Computed values

DFT (r2SCAN) gives LaY2Ir7Cu2 (space group R-3m) a first-neighbor distance r(Ir–Cu) of 2.59 Å, a minimum Ir–Ir interatomic distance of 2.62 Å, a first-neighbor distance r(Y–Ir) of 3.04 Å and a first-neighbor distance r(La–Cu) of 3.08 Å.
DFT (r2SCAN) predicts that GaSi23 (space group Pm-3n) has a minimum Si–Si interatomic distance of 2.35 Å and a first-neighbor distance r(Ga–Si) of 3.24 Å.
DFT (r2SCAN) predicts that W3Al8 (space group C2/m) has a first-neighbor distance r(W–Al) of 2.56 Å and a minimum Al–Al interatomic distance of 2.65 Å.
r²SCAN+rVV10 predicts that KGaSnTe3 (space group Cmcm) has a first-neighbor distance r(Ga–Te) of 2.60 Å, a first-neighbor distance r(Sn–Te) of 3.10 Å and a first-neighbor distance r(K–Te) of 3.57 Å.
DFT (r2SCAN) gives Hf4PdN2 (space group Cmcm) a first-neighbor distance r(Hf–N) of 2.25 Å and a first-neighbor distance r(Hf–Pd) of 2.66 Å.
r²SCAN+rVV10 predicts that Ba2MnSnSe5 (space group Cmc2_1) has a first-neighbor distance r(Sn–Se) of 2.50 Å, a first-neighbor distance r(Mn–Se) of 2.68 Å and a first-neighbor distance r(Ba–Se) of 3.20 Å.
DFT (r2SCAN) predicts that X1-Er2SiO5 has a first-neighbor distance r(Si–O) of 1.59 Å and a first-neighbor distance r(Er–O) of 2.20 Å.
r²SCAN+rVV10 gives Cs2HfIBr5 (space group I4mm) a first-neighbor distance r(Hf–Br) of 2.61 Å, a first-neighbor distance r(Hf–I) of 2.86 Å and a first-neighbor distance r(Cs–Br) of 3.86 Å.
r²SCAN+U predicts that KPu2Cl7 (space group Cmmm) has a first-neighbor distance r(Pu–Cl) of 2.72 Å and a first-neighbor distance r(K–Cl) of 3.70 Å.
DFT (r2SCAN) predicts that TiPd12Ag3 (space group P4/mmm) has a minimum Pd–Pd interatomic distance of 2.71 Å, a first-neighbor distance r(Ti–Pd) of 2.71 Å and a first-neighbor distance r(Pd–Ag) of 2.79 Å.
DFT (r2SCAN) gives V5Ru6Ge (space group P2/m) a first-neighbor distance r(V–Ru) of 2.53 Å and a first-neighbor distance r(Ru–Ge) of 2.54 Å.
DFT (r2SCAN) gives FeRhPt2 (space group I4/mmm) a first-neighbor distance r(Fe–Rh) of 2.72 Å and a minimum Pt–Pt interatomic distance of 2.72 Å.
DFT (r2SCAN) predicts that LaAg2F8 (space group I422) has a first-neighbor distance r(Ag–F) of 2.00 Å and a first-neighbor distance r(La–F) of 2.43 Å.
DFT (r2SCAN) predicts that Sc4CoRh3 (space group P4/mmm) has a first-neighbor distance r(Sc–Co) of 2.73 Å and a first-neighbor distance r(Sc–Rh) of 2.77 Å.
DFT (r2SCAN) predicts that MnRhIrAl (space group F-43m) has a first-neighbor distance r(Mn–Ir) of 2.61 Å, a first-neighbor distance r(Mn–Rh) of 2.61 Å and a first-neighbor distance r(Rh–Al) of 2.61 Å.
DFT (r2SCAN) gives SrAu3Zn2 (space group Cmcm) a first-neighbor distance r(Au–Zn) of 2.56 Å and a first-neighbor distance r(Sr–Au) of 3.30 Å.